Computed values

optB86b-vdW on r²SCAN geometries gives vacancy-assisted Si migration in NbC (space group Fm-3m) (on the Nb sublattice, in a pair with one Nb vacancy) (remark: not checked against measurements; activation energies built on it missed their lab check) a migration barrier (in all three dimensions) of 3.95 eV and a top of the highest hop in which the guest moves (above the lowest guest-vacancy pair) of 1.35 eV.
rev-vdW-DF2 predicts that a bilayer of BiTeCl (Cl-Bi-Te from the bottom) on BiTeCl (Te-Bi-Cl from the bottom) in AbC AcB stacking (sites lettered from the bottom, anions in capitals) (remark: not checked against measurements) has a valence band maximum relative to the vacuum above of -6.009 eV and a conduction band minimum relative to the vacuum above of -4.310 eV.
optB88-vdW//rev-vdW-DF2 gives the reaction Hhfac* → hfac* + H* on Ir(100) (Hhfac: hexafluoroacetylacetone (enol), hfac: hexafluoroacetylacetonate) (remark: the same calculation in rev-vdW-DF2 missed its lab check) an activation barrier from the adsorbed reactant of 0.87 eV and an energy of the transition state relative to the gas-phase reactant of -1.55 eV.
DD-PBE0 on HSE06 geometries gives a Ni-on-Si substitution (Ni(Si)) in zinc-blende SiGe (an ordered alloy, charge +1, spin 1/2, about C3v symmetry, nucleus: Si with 4 Ge at 2.40 Å, 7.84 Å from the atom with the most spin, mean of 3 alike) (remark: sensitive to the k-mesh; the isotropic part lacks core polarization) an isotropic ²⁹Si hyperfine coupling a of -4.25 MHz and an axial ²⁹Si hyperfine coupling b (A∥ = a + 2b) of -1.38 MHz.
r²SCAN predicts that the complex formed by C on the Si site and interstitial H (C(Si)–H(i)) in beta-SiC (3C polytype, charge +1, C3v symmetry, atom: the defect's H, with 1 C as neighbours) has a single-atom (Einstein) wavenumber (stiffest axis, with all other atoms held) of 2873 cm-1, a single-atom (Einstein) wavenumber (middle axis, with all other atoms held) of 766 cm-1 and a single-atom (Einstein) wavenumber (softest axis, with all other atoms held) of 763 cm-1.
r²SCAN gives a Co-on-Hf substitution (Co(Hf)) in zircon-type HfSiO4 (N↑ − N↓ equivalent to 4 μB at q = -1 and 3 μB at q = -2) (remark: such values missed their lab check) a relaxation energy (charge -1, from the geometry of charge -2) of 0.82 eV, a Huang Rhys factor (charge -1, from the geometry of charge -2) of 18, an effective phonon energy (charge -1, along the -1/-2 configuration coordinate) of 35 meV, a relaxation energy (charge -2, from the geometry of charge -1) of 0.87 eV, a Huang Rhys factor (charge -2, from the geometry of charge -1) of 20 and an effective phonon energy (charge -2, along the -1/-2 configuration coordinate) of 33 meV.
r²SCAN+rVV10//rev-vdW-DF2 gives the reaction Al(C2H5)3I* + Cu* → Al(C2H5)2I* + Cu(C2H5)* on Al/Cu-terminated η2-CuAl(001) (axes b < c < a) (remark: this method puts whole depositions too far uphill) a reaction energy (each species adsorbed separately) of -1.06 eV.
ωB97M-V/SMD//B3LYP-D4 predicts that the third intermediate in the aqueous cleavage of the Si-N bond of SiF3-NHSi(CH3)3 (a cluster model of SiCN) by F⁻ (3 further explicit waters, etchant at 1 mol/L, associative path; at this point: adduct) has a Si-N Wiberg bond order (bond to the leaving group) of 0.42, an intrinsic atomic orbital charge on the central Si of 1.95 e, an intrinsic atomic orbital charge on the leaving N of -0.92 e and a Si-O Wiberg bond order (new bond) of 0.56.
PBEsol ΔSCF on r²SCAN+rVV10 geometries predicts that a surface P atom (bonded to 2 In, and to O of the adsorbate; 1.3 Å above the adsorbate-free surface's top heavy atom) beside intact adsorbed O2 on clean InP(110) (adsorbed at a surface density of 0.68 × 10¹⁴ per cm²) (remark: its lab check passed, but had no case like this; a bond of the surface opens) has a core-level P 2p3/2 binding energy (from the vacuum level of the adsorbate-free surface, calibrated to one measured line) of 134.49 eV and a core-level P 2p3/2 binding-energy shift (relative to the substrate's own line) of 0.98 eV.
r²SCAN gives interstitial Be (Be(i)) in MoP (space group P-6m2) a Bader charge of Be of 1.47 e, a magnetic moment of Be of 0 μB, a relaxation volume of 6.2 Å³, a shortest Be-P distance of 2.02 Å and a shortest Be-Mo distance of 2.46 Å.
HSE06 gives a Cu-on-Ga substitution (Cu(Ga)) in zinc-blende GaAs (N↑ − N↓ equivalent to 2 μB at q = 0 and 1 μB at q = -1) (remark: such energies were too low in their lab check) a vertical emission energy if radiative (electron capture at charge 0) of 1.07 eV, a vertical photoionization energy (electron release from charge -1) of 1.22 eV, a vertical emission energy if radiative (hole capture at charge -1) of 0.13 eV and a vertical photoionization energy (hole release from charge 0) of 0.28 eV.
r²SCAN gives the complex formed by a N-on-O substitution and a Ti-on-Mg substitution (N(O)–Ti(Mg)) in rock-salt MgO (ground-state configuration in each charge state) (remark: not checked against measurements) a relaxation volume (charge +1, Fermi level at the valence band top) of 2.9 Å³, a relaxation volume (charge +1, Fermi level at the conduction band bottom) of 12.7 Å³, a slope of the formation energy with tensile biaxial strain in the (001) plane (charge +1, Fermi level at the valence band top) of -42 meV/% and a slope of the formation energy with tensile strain under uniaxial stress along [110] (charge +1, Fermi level at the valence band top) of -20 meV/%.
harmonic transition-state theory on optB88-vdW//rev-vdW-DF2 predicts that the reaction Al(Me-amd)(C2H5)* → Al(Me-amd)* + C2H5* on Al-terminated Ni2Al3(10-11) (Me-amd: N,N'-dimethylacetamidinate) (remark: the same calculation in rev-vdW-DF2 missed its lab check on barriers; the barrier may be far too high, as the top wasn't joined to the reactant; no saddle, as the path falls straight to the products) has a log10 of the forward rate constant in s⁻¹ (200 °C) of -0.9, a log10 of the forward rate constant in s⁻¹ (300 °C) of 1.9, a log10 of the forward rate constant in s⁻¹ (400 °C) of 3.9 and a log10 of the backward rate constant in s⁻¹ (300 °C, per site at unit coverages) of 3.8.
binary-encounter-Bethe (BEB) theory on G0W0 levels//ωB97X-D3(BJ) predicts that gaseous GeMe(SiH3) (name: methyl(silyl)germanium) (remark: not checked against measurements) has a total electron-impact ionization cross section at 70 eV of 12.4 Å², a total electron-impact ionization cross section at 100 eV of 11.4 Å², a total electron-impact ionization cross section at 200 eV of 8.31 Å², a total electron-impact ionization cross section at 500 eV of 4.58 Å² and a total electron-impact ionization cross section at 1000 eV of 2.70 Å².
HSE06-D3//r²SCAN+rVV10 gives GaMe3 adsorbed on chlorinated α-Al2O3(0001), with 5.1 terminal Cl and 5.1 bridging OH per nm² (coverage 0.73 × 10¹⁴ cm⁻², molecular state) (remark: not checked against measurements) an adsorption energy (negative if bound) of -0.50 eV.
RPBE on r²SCAN geometries predicts that Sb at an Ni site in a-Ni55W45 (averaged over sites) (remark: the same calculation in r2SCAN missed its lab check; a learned potential made the glass; only 2 sites gave a value; sites were chosen for an easy hop of the host's atom) has an activation energy of the vacancy hop relative to Ni's own (barrier difference less binding) of -0.61 eV.